rock-salt AgCl (Fm-3m, cubic), (001) biaxial strain, ε = +1%; DFT-LDA; ρ_calc 6.132 g/cm³; mean nearest-neighbour (NN) spacing 2.650 Å; minimum distance from Ag to its nearest neighbors 2.650 Å; first-shell Ag bond distance (max.) 2.706 Å; strain along the (001) plane normal -1.095 %; vs experimental value: unstrained AgCl (cerargyrite, Fm-3m): density 5.55 g/cm³ (298 K)
Sb2Ti2O7 (Fd-3m), on the lattice of Sb2Sn2O7; RPBE (remark: doubtful); orientationally averaged effective hole mass (harmonic average) 2.216 m_0